We ran PET-OMat-S (machine-learned potential) on As_{Se} (next to 3 Cd and 3 Sn) in Cd2SnSe2Te (P3m1) (1 in 8) and found that its substitution energy is 1.03 eV. When B_{C} in alpha-lanthanum dicarbide (1 in 16) is calculated with rVV10 (remark: doubtful: it includes the strain energy of another functional's geometry), the substitution energy is 0.87 eV. When Sn_{In} in CuAu-ordered copper indium diselenide (1 in 8) is calculated with WC (remark: doubtful: it includes the strain energy of another functional's geometry), the substitution energy is 0.94 eV. When Sn_{Nb} in SbNbTe4 (P2/m) (1 in 4) is calculated with MACE-MPA-0 (machine-learned potential) (remark: doubtful: it relaxed to a cell whose proportions differ from the given one's by over 8%), the substitution energy is 0.49 eV. When Mo_{Hf} (next to 2 C and 4 N) in Hf2CN (P-1) (1 in 16) is calculated with DFT-LDA (remark: doubtful: it includes the strain energy of another functional's geometry), the substitution energy is 2.91 eV. We ran PBE+D3(BJ) on zirconium-site vanadium in WZrS4 (P-6m2) (1 in 4) and found that its substitution energy is 1.19 eV. When Sb_{Si} in InScSi2O7 (C2) (1 in 6) is calculated with r2SCAN+D3(BJ)-ATM (remark: doubtful: it includes the strain energy of another functional's geometry), the substitution energy is 6.82 eV. We ran SevenNet-0 (machine-learned potential) on P_{O} (5-fold site) in BST50 (R3m) (1 in 18) and found that its substitution energy is 6.39 eV. We ran DFT-LDA on Si_{In} in indium nitride (1 in 18) and found that its substitution energy is -2.31 eV. We ran DFT-LDA on In_{Sn} (site 2 of 2) in Sn3TiSe8 (P-3m1) (1 in 9) and found that its substitution energy is 0.21 eV. When Cl_{S} in gallium(II) sulfide (R-3m) (under +2.4% of biaxial strain in the (0001) plane, 1 in 32) is calculated with PBE+D3(BJ) (remark: doubtful), the substitution energy is 1.09 eV. We ran DFT-LDA on As substituting for Sb in La2Sb (I4/mmm) (1 in 10) and found that its substitution energy is -0.22 eV. We ran SCAN on Mg_{Sn} (site 2 of 4) in Sn5GeSi10 (P2) (1 in 10) (remark: doubtful: it includes the strain energy of another functional's geometry) and found that its substitution energy is 1.03 eV. When N_{C} in PtK2C2 (P-3m1) (1 in 12) is calculated with PET-OMAD-S+D3(BJ) (machine-learned potential), the substitution energy is -1.38 eV. When Br_{Se} in Ga4TeSeS2 (P3m1) (1 in 4) is calculated with optB88-vdW (remark: doubtful: it includes the strain energy of another functional's geometry), the substitution energy is 0.69 eV. When Cl_{O} (4-fold site) in Sn3SrBa2O9 (P-3m1) (1 in 18) is calculated with DFT-LDA, the substitution energy is 3.19 eV. When H_{O} (site 2 of 6) in NbTaO5 (P2/m) (1 in 20) is calculated with GGA-PBEsol, the substitution energy is 4.44 eV. We ran rSCAN on Pb substituting for Sn in Si2GeSn (P3m1) (1 in 9) (remark: doubtful: it includes the strain energy of another functional's geometry) and found that its substitution energy is 0.74 eV. We ran r2SCAN meta-GGA on Si substituting for Al in ScIn2AlN4 (P-42m) (1 in 4) (remark: doubtful) and found that its substitution energy is 1.14 eV. When Te substituting for Sb in CaZn2Sb2 (P-3m1) (1 in 12) is calculated with MACE-MPA-0 (machine-learned potential), the substitution energy is -0.52 eV. We ran MACE-MPA-0 (machine-learned potential) on Mg substituting for Ti in TiTaMo6 (P4/mmm) (1 in 4) and found that its substitution energy is 1.92 eV. We ran r2SCAN+rVV10 on Ge_{Sb} in indium antimonide (1 in 16) (remark: doubtful) and found that its substitution energy is 0.77 eV. When F_{O} in ZnMgO2 (R-3m) (1 in 14) is calculated with GGA-PBEsol, the substitution energy is 1.13 eV. When O_{N} (site 2 of 3) in B4N3P (Cm) (1 in 12) is calculated with MACE-MPA-0 (machine-learned potential), the substitution energy is -1.48 eV. When Sn_{Bi} (site 1 of 2) in AlFeBi2O6 (R3) (1 in 8) is calculated with GGA-PBEsol, the substitution energy is 0.11 eV. We ran PET-OMat-S+D3(BJ) (machine-learned potential) on Sn_{Ga} in AlGaSc2O6 (R3) (1 in 4) and found that its substitution energy is 1.30 eV. When Zn_{Bi} (site 2 of 2) in TiBi2MgS6 (R3) (1 in 6) is calculated with MACE-MPA-0 (machine-learned potential), the substitution energy is 0.31 eV. We ran GGA-PBEsol on As_{Si} in RuLaSi (P4/nmm) (1 in 8) (remark: doubtful: it includes the strain energy of another functional's geometry) and found that its substitution energy is -0.19 eV. When Pd substituting for Co in YCoGa5 (P4/mmm) (1 in 4) is calculated with r2SCAN+rVV10, the substitution energy is -0.51 eV. We ran DFT-LDA on O_{N} (site 1 of 3) in Ti6CN5 (P-1) (1 in 10) (remark: doubtful: it includes the strain energy of another functional's geometry) and found that its substitution energy is -1.44 eV. When Ge_{Si} (next to 3 Hf, 2 Si and 4 Ti) in TiHfSi2 (Pmn21) (1 in 16) is calculated with r2SCAN meta-GGA, the substitution energy is 0.37 eV. When Se_{C} in Hf4C3N (Pm-3m) (1 in 12) is calculated with DFT-LDA (remark: doubtful), the substitution energy is 1.99 eV.